Simulation summary

Crystal	Space group	System	Functional	Result
Mo4TaSi3	#15	neutral missing Si atom (next to 8 Mo and 2 Si), simulation box of 32 atoms	r2SCAN meta-GGA	average displacement of first-nearest-neighbor atoms away from the defect site -0.026 Å; max. displacement of host atoms 0.089 Å
SbTe	P-3m1	Li substituting for Sb (site 2 of 3), 4.17% Li	r²SCAN+D3(BJ)	theoretical occupied-unoccupied gap 0.000 eV
SnPd2Sc2	#127	-	HSE06 hybrid DFT	theoretical band gap 0.0 eV
InPt2S3	#164	Cd at the In position, dopant: Cd, 25%	PBEsol+SOC	N(E) within ~0.4 eV of EF 0.254 states/eV per atom
ZrNb4Mn5	P4/mmm	(101) surface, 11.9 Å film	WC	net magnetization 0.3 μB per atom
RhBaGe3	#107	(100) facet, slab thickness = 9.0 Å	r²SCAN+D3(BJ)-ATM	N(E) within ~0.2 eV of EF 0.604 states/eV per atom
V3WRu2	-	(010) film, about 13 Å thick ({110} on the underlying cubic axes)	HSE06 hybrid DFT	N(E) within ~0.2 eV of EF 0.465 states/eV per atom
Gd2S3-type Y2O3	Pnma	(001) surface, 19.2 Å film	EV93	ionisation energy 3.7 eV
AlHg2KS4	#23	-	r2SCAN meta-GGA	hole effective mass (harmonic mean over directions) 1.401 m0
Pt2Mo	-	film with its surfaces parallel to the (001) planes, approx. thickness 12 Å, Au instead of the outermost Pt	r2SCAN meta-GGA	N(E) within ~0.2 eV of EF 0.737 states/eV per atom
SnPdF6	#163	Cr at the Pd position, 1/6 substitution	r2SCAN meta-GGA	N(E) within ~0.4 eV of EF 0.200 states/eV per atom; spin polarisation in the vicinity of the Fermi level -100 %; largest local spin magnetic moment μ_spin 2.605 μ_B
Mn2SCl2	C2/m	neutral Mn vacancy, 30-atom cell	PBEsol+DMFT	largest lasting magnetic moment of any d shell in the paramagnetic regime 4.830 μ_B; largest instantaneous d-shell magnetic moment 4.847 μ_B
Cu2RhSc	#123	-	r2SCAN meta-GGA	a-axis length 3.717 Å; c-axis lattice parameter 4.039 Å
WMo3	Fm-3m	(110) surface, 6.7 Å film	r2SCAN meta-GGA	specific surface energy 3.3 J/m²
Au2Nb	#139	(001) facet, slab thickness = 6.0 Å	HSE06 hybrid DFT	work function φ 4.2 eV
hcp Ca	-	(0001) facet, slab thickness = 12.8 Å	OFR2	specific surface energy 0.5 J/m²